TmZrGe₄ (001) surface (space group Amm2); r²SCAN; E_surf 1.56 J m⁻²
ZnIn₁₁N₁₂ (11-20) surface (space group P31m); r²SCAN; E_surf 1.41 J m⁻²
(C₃AsN₃BrF₇)(C₃AsN₃F₈)₃ (1-10) surface (space group P1); r2SCAN+rVV10; E_surf 0.14 J m⁻²
Cu₃Al₄O₈ (10-1) surface (space group P2₁/c); r2SCAN+U; E_surf 1.26 J m⁻²
KCuZrSe3 (space group Cmcm), (130) surface; r²SCAN; E_surf 0.38 J m⁻²
Ga₈Al₇BiAs₁₆ (211) surface (space group I-42m); r²SCAN; E_surf 0.82 J m⁻²
AcSnGe (101) surface (space group Cmmm); r²SCAN; E_surf 0.70 J m⁻²
NaMgCuSi (101) surface (space group Pmn2₁); r²SCAN; E_surf 0.47 J m⁻²
Mg₂CdF₆ (021) surface (space group Pbcn); r2SCAN+rVV10; E_surf 0.94 J m⁻²
Au₂InBi₂ (11-22) surface (space group P6₃/mmc); r2SCAN+rVV10; E_surf 0.62 J m⁻²
NaPd4 (space group I4/m), (211) surface; r²SCAN; E_surf 1.08 J m⁻²
Er₄WN₄ (112) surface (space group P4/nmm); r²SCAN; E_surf 1.59 J m⁻²